First-principles data

Formula & Space group & System & Functional & Remark & Largest single-site spin moment (m$_{max}$) [μB] \\
\hline
Cu$_2$F$_5$Li(001) slab & Cmcm, No. 63 & 4.9 Å film & PBEsol & - & 0.662 \\
beta-H$_2$NiO$_2$ & - & isolated sheet, 1 layer & rev-vdW-DF2 & - & 1.581 \\
stranskiite (As$_2$CuO$_8$Zn$_2$) & - & - & PBEsol & - & 0.608 \\
F$_6$IrRb$_2$ & P$\bar{3}$m1, No. 164 & - & r2SCAN & - & 0.533 \\
As$_2$Cd$_2$Eu(0001) slab & P$\bar{3}$m1, No. 164 & 7.1 Å film & r2SCAN & - & 6.850 \\
rutile (O$_2$Ti) & - & neutral Ti vacancy, 24-atom cell & r2SCAN & - & 0.706 \\
FeLa$_3$O$_6$ & R3, No. 146 & - & PBEsol+U & - & 4.339 \\
IrMn & P4/mmm & (110) surface, 3.7 Å film & PBE & doubtful & 3.236 \\
Mg$_3$S$_5$SeZn$_3$ & P3m1, No. 156 & substitutional Sb impurity at the Zn site (site 1 of 3), 1 in 12 & r2SCAN+rVV10 & - & 0.253 \\
B$_2$NP & R3m, No. 160 & neutral P vacancy, 28-atom cell & r2SCAN & doubtful & 0.390 \\
Hf$_2$N$_8$Sn$_3$Zr & P1, No. 1 & neutral Sn vacancy (site 3 of 3), 28-atom cell & PBEsol & - & 0.582 \\
hexagonal BaI$_2$ & - & substitutional Se impurity at the I site (4-fold site), 8.33% Se & PBE & doubtful & 0.265 \\